Compound & Case & Theory & Remark & ΔΔE_TS (covered − clean, each vs. gas phase) [eV] \\
\hline
CH$_{3}$CH(CH$_{3}$)OH* dissociation to CH$_{3}$CH(CH$_{3}$)O* + H* on CO/Mo(110) with 10.7 CO species/nm² & in-plane cell area 1.12 nm² & r2SCAN+rVV10//rev-vdW-DF2 & the same calculation in rev-vdW-DF2 missed its lab check on clean surfaces' barriers; it binds differently on the clean surface & 1.29 \\
reaction Ru(Me-amd)2(CO)2* → Ru(Me-amd)(CO)2* + Me-amd* on Ru(0001) precovered with 10.1 H per nm² & 1.59 nm² cell, Me-amd: N,N'-dimethylacetamidinate & rev-vdW-DF2 & this method missed its lab check on clean surfaces' barriers; the search may have missed a lower arrangement of the layer; the clean surface was searched harder than the layer; it binds differently on the clean surface & 1.16 \\